First-principles data

GaN (P63mc) with Sn on 6.25% of the Ga sites (2.7×10²¹ cm⁻³), periodic array of neutral dopants, at the undoped r2SCAN lattice, no spin-orbit coupling / HSE06 on r²SCAN geometries (remark: not checked against measurements) / scattering potential of the dopant for conduction electrons (product of cell volume and r.m.s. matrix element, wave vector change 0.61 Å⁻¹, 1.21 eV from the band edge) 140 eV Å³
InAs (F-43m) with Ge on 6.25% of the In sites (1.1×10²¹ cm⁻³), periodic array of neutral dopants, at the undoped r2SCAN+rVV10 lattice, no spin-orbit coupling / LAK on r²SCAN geometries (remark: not checked against measurements) / scattering potential of the dopant for conduction electrons (product of cell volume and r.m.s. matrix element, wave vector change 1.03 Å⁻¹, 1.19 eV from the band edge) 130 eV Å³